Computed values

TaMo3S5Te3 [#156] was studied in HSE06+D3(BJ), where its D(E) averaged from about 0.4 eV below to about 0.4 eV above EF equals 0.164 states/eV per atom.